DFT results

Compound, Symmetry, System, Method, E_form [eV]
Cu3SbTe4, "I-42m, No. 121", "neutral Cu-site vacancy (VCu), in the copper-rich limit", r²SCAN+rVV10, 0.32
SnAg2Sc, "P4/mmm, No. 123", "neutral Sn-site vacancy (VSn), in the tin-rich limit", r2SCAN, 2.04
HgCd4Te5, R3m, "neutral Te vacancy, Te-rich", r²SCAN+rVV10, 1.65
Al2Ge2O7, C2/c, "neutral O vacancy, O-rich", HSE06, 3.51
GaCd2AgSe2S2, "Cm, No. 8", "neutral Cd-site vacancy (VCd), in the cadmium-rich limit", r²SCAN+rVV10, 2.45
Sc2Se2O10Te, "P21/c, No. 14", "neutral O-site vacancy (VO), in the oxygen-rich limit", r²SCAN+rVV10, 1.05
RuO2, P42/mnm, "neutral O vacancy, O-rich", r2SCAN, 3.95
chalcopyrite GaAgSe2, "I-42d, No. 122", "neutral Ga-site vacancy (VGa), in the gallium-rich limit", r2SCAN, 3.85
In2Mg2Se5, "P-3m1, No. 164", "neutral Se-site vacancy (VSe), in the selenium-rich limit", HSE06+D3, 1.73
NiZnO2, "R-3m, No. 166", "neutral O-site vacancy (VO), in the oxygen-rich limit", r²SCAN+U, 4.80
PtY2S, "Cmcm, No. 63", "neutral Pt-site vacancy (VPt), in the platinum-rich limit", r2SCAN, 2.69
ZnMg3Te4, "P-43m, No. 215", "neutral Zn-site vacancy (VZn), in the zinc-rich limit", r2SCAN, 3.37
perovskite VYO3, "Pnma, No. 62", "neutral O-site vacancy (v_O), in the oxygen-rich limit", r2SCAN, 6.17
Pd2Ca3, "R-3, No. 148", "neutral Ca-site vacancy (VCa), in the calcium-rich limit", r2SCAN, 1.51
Sb2TeSe2, "R3m, No. 160", "neutral Sb-site vacancy (VSb), in the antimony-rich limit", r²SCAN+rVV10, 1.25
NiGd2BaO5, "Immm, No. 71", "neutral Gd-site vacancy (VGd), in the gadolinium-rich limit", r2SCAN, 8.94
Be2SrN2, "I4/mcm, No. 140", "neutral N-site vacancy (VN), in the nitrogen-rich limit", r²SCAN+rVV10, 5.07
LiNb2O5, Cmcm, "neutral O vacancy, O-rich", r2SCAN, 5.20
GaCd2AgS4, "Pmn21, No. 31", "neutral Ag-site vacancy (VAg), in the silver-rich limit", r2SCAN, 1.40
Y4AgSe3, Cmmm, "neutral Y vacancy, Y-rich", r2SCAN, 1.58
arsenopyrite FeAsS, -, "neutral As-site vacancy (VAs), in the arsenic-rich limit", r²SCAN+rVV10, 2.78
ZnCdMg2S4, "Pmn21, No. 31", "neutral Zn-site vacancy (VZn), in the zinc-rich limit", r²SCAN+rVV10, 4.92
Ir2AgS4, "Fd-3m, No. 227", "neutral S-site vacancy (VS), in the sulfur-rich limit", r2SCAN, 2.42
bilayer Ruddlesden-Popper Mo2Sr3O7, -, "neutral O-site vacancy (VO), in the oxygen-rich limit", r2SCAN, 5.45
SnHgAg2SeS3, "Pc, No. 7", "neutral S-site vacancy (VS), in the sulfur-rich limit", HSE06, 1.35
TlGeS2, "Pnma, No. 62", "neutral S-site vacancy (VS), in the sulfur-rich limit", r2SCAN, 1.21
V2SiO5, "Fddd, No. 70", "neutral vanadium-site vacancy (v_V), in the vanadium-rich limit", r2SCAN, 4.64
Hf5CN4, R-3m, "neutral N vacancy, N-rich", r2SCAN, 3.34
Ta3SiC2, "P63/mmc, No. 194", "neutral Si-site vacancy (VSi), in the silicon-rich limit", r2SCAN, 0.62
IrSc2O6, "P42/mnm, No. 136", "neutral O-site vacancy (VO), in the oxygen-rich limit", r2SCAN, 2.81
Ag2ZnSiTe4, I-42m, "neutral Te vacancy, Te-rich", r²SCAN+rVV10, 1.74
BiSbS3, "Pnma, No. 62", "neutral S-site vacancy (VS), in the sulfur-rich limit", r²SCAN+rVV10, 1.85